Calculated properties

compound, symmetry, system, method, result
ScTaC2, R-3m, -, r²SCAN, net magnetization 0.00 μB/atom
Ti4WC5, I4/m, dilute Cu solute, r²SCAN, enthalpy of solution of Cu 2.78 eV; enthalpy of solution of Cu at saturation 2.78 eV; V(cell with one Cu solute) − V(pristine cell) 9.5 Å^3; excess of the dissolution enthalpy at saturation over its element-referenced value 0.00 eV
rhombohedral Mg3Ag4TeO8, #166, -, r²SCANh, calculated bandgap energy 1.64 eV
chalcopyrite MgSiAs2, #122, lithium atom occupying a magnesium lattice site, "derived from HSE06, and from the study of a defect (r²SCAN, against HSE06's band edges, with one trapped carrier's self-interaction removed)", distance from the dopant's acceptor transition level to the nearer of the VBM and CBM 0.04 eV